| compound | symmetry | system | theory | electron affinity [eV] |
|---|---|---|---|---|
| Cs2Sb2Al2O7 | P-3m1 | (10-11) surface plane, 8.7 Å thick layer | HISS | 2.0 |
| K2AgVSe4 | Fddd | (100) surface plane, 5.9 Å thick layer | PBEsol | 3.8 |
| ordered Hf0.5Ti0.5S2 | C2/m | 2D sheet, number of layers: 3 | HISS | 5.5 |
| GaNbO4 | I41md | (110) surface, 7.0 Å film | r2SCAN | 4.7 |
| CsAsH | C2/m | (010) surface plane, 5.6 Å thick layer | r2SCAN | 0.6 |
| Mg2Al2Se3Te2 | P-3m1 | 2D sheet, number of layers: 2 | r2SCAN+D3(BJ) | 3.1 |
| Ba2CdAsBi | Cmc2_1 | (100) surface plane, 7.1 Å thick layer | PBEsol+D3(BJ) | 3.3 |
| antifluorite Rb2O | - | (110) surface plane, 19.0 Å thick layer | r2SCAN | 1.0 |
| AgZn2AlSe4 | I-42m | (100) surface plane, 8.6 Å thick layer | r2SCAN | 4.4 |
| Li2PbF6 | P-31m | (11-20) surface, 10.1 Å film | r2SCAN | 7.2 |
| CaZn2P2 | P-3m1 | (10-11) surface plane, 6.1 Å thick layer | HSE06@PBE | 3.6 |
| SrCu2Se2 | P-3m1 | (11-20) surface plane, 8.2 Å thick layer | N12 | 2.6 |